Simulation summary

crystal, symmetry, functional, result
hexagonal SnPt2Si2, P63/mmc, r²SCAN, electronic density of states N(E_F) with SO coupling 0.26 per eV per atom
monoclinic Ba2SiTe2Se2, P21/m, r2SCAN+rVV10, calculated min. direct gap 1.90 eV; bandgap calculated with spin–orbit coupling (SOC) 1.75 eV